Simulation summary

DFT-r2SCAN predicts that hexagonal TiMnGa intermetallic (P63/mmc) has a density of states at the Fermi level of 0.36 per eV per atom.